rhombohedral RuPt2Al4 intermetallic [No. 166], uniaxially strained by -2% along [0001] by HSE12s+SOC => electronic DOS in a window of about ±0.2 eV centered on the Fermi energy 0.224 states/eV per atom, elastic strain energy 5.122 meV/atom, tension-positive uniaxial stress -5.552 GPa
cubic TiCr2 intermetallic [No. 227], -1.5% (001) biaxial strain by r2SCAN meta-GGA => electronic DOS in a window of about ±0.2 eV centered on the Fermi energy 0.482 states/eV per atom, elastic strain energy 5.695 meV/atom, average in-plane stress (σ_xx + σ_yy)/2 (tensile > 0) -4.659 GPa
trigonal zinc lanthanum nickel arsenide (ZnLaNi2As2) [No. 164] by MS0 => electronic DOS in a window of about ±0.2 eV centered on the Fermi energy 0.545 states/eV per atom
hexagonal scandium cobalt aluminum germanide (Sc3CoAl3Ge2) [No. 189], +1.5% biaxial (10-10) strain at constant perpendicular cell length by r2SCAN meta-GGA => electronic DOS in a window of about ±0.2 eV centered on the Fermi energy 0.304 states/eV per atom, elastic strain energy 6.250 meV/atom, average in-plane stress (σ_xx + σ_yy)/2 (tensile > 0) 3.818 GPa
tetragonal Hf2MoPd intermetallic [No. 123] by r2SCAN+SOC => electronic DOS in a window of about ±0.2 eV centered on the Fermi energy 0.662 states/eV per atom, ⟨v_F⟩ 4.092 10⁵ m/s
tetragonal calcium gold silicide (CaAuSi3) [No. 107], in the CaCuSi3 lattice by DFT-LDA => electronic DOS in a window of about ±0.2 eV centered on the Fermi energy 0.241 states/eV per atom
Ta2CdCl6 [C2/m] by DFT-LDA (remark: doubtful) => electronic DOS in a window of about ±0.2 eV centered on the Fermi energy 0.345 states/eV per atom
orthorhombic Ag3Al5 intermetallic [No. 42] by DFT-LDA (remark: doubtful) => electronic DOS in a window of about ±0.2 eV centered on the Fermi energy 0.354 states/eV per atom
orthorhombic Ti4CuAg intermetallic [No. 65] by r2SCAN meta-GGA => electronic DOS in a window of about ±0.2 eV centered on the Fermi energy 0.477 states/eV per atom
trigonal hafnium tungsten platinum sulfide (HfWPtS6) [No. 156] by OFR2 => electronic DOS in a window of about ±0.2 eV centered on the Fermi energy 0.186 states/eV per atom
tetragonal RhPt3 intermetallic [No. 123] by WC (remark: doubtful) => electronic DOS in a window of about ±0.2 eV centered on the Fermi energy 1.820 states/eV per atom
orthorhombic Ti2BN [No. 63], +2.25% shear deformation between [100] and [010] by r2SCAN+D3(BJ)-ATM => electronic DOS in a window of about ±0.2 eV centered on the Fermi energy 0.341 states/eV per atom, elastic strain energy 2.278 meV/atom, shear stress σ_s 3.349 GPa
tetragonal SrCaAl intermetallic [No. 129], in the SrCaZn lattice by r2SCAN meta-GGA => electronic DOS in a window of about ±0.2 eV centered on the Fermi energy 0.965 states/eV per atom
tetragonal hafnium tungsten boride (Hf2WB2) [No. 127] by DFT (PBEsol) => electronic DOS in a window of about ±0.2 eV centered on the Fermi energy 0.442 states/eV per atom, Hill shear modulus 160.1 GPa, VRH-averaged elastic modulus E 389.3 GPa, C11 424.5 GPa, C12 139.5 GPa, C13 133.1 GPa
Y4P3Se [I4/mmm] by GAM => electronic DOS in a window of about ±0.2 eV centered on the Fermi energy 0.214 states/eV per atom
cubic MgScIrNi intermetallic [No. 216], in the MgScIrRh lattice by DFT-LDA => electronic DOS in a window of about ±0.2 eV centered on the Fermi energy 0.358 states/eV per atom, ⟨v_F⟩ 4.278 10⁵ m/s, highest spin magnetic moment among all atomic sites 0.000 μ_B